Ta2W3Mo2 (space group C2/m), neutral Ta vacancy, 28-atom cell; r2SCAN; mean outward shift of the defect site's first shell of neighbours -0.037 Å; largest shift of a host atom 0.078 Å
Pt<sub>4</sub>Se<sub>5</sub>STe<sub>2</sub> (space group P1); r2SCAN+D3(BJ); density of states within about 0.4 eV of the Fermi level 0.255 states/eV per atom; energy of mixing from Pt2Se3Te and Pt2S3Te in the Cm structure 5.697 meV/atom
Pt<sub>7</sub>Cu<sub>5</sub> (space group P4mm); r2SCAN+SOC; density of states within about 0.4 eV of the Fermi level 0.909 states/eV per atom
(010)-oriented MgPb<sub>2</sub>SSe<sub>2</sub> surface (space group Imm2), slab thickness = 8.8 Å; HISS; theoretical smallest direct gap 1.788 eV